r²SCAN run on tetragonal CaRuY2 (P4/mmm) finished: magnetic moment per atom = 0.00 μ_B/atom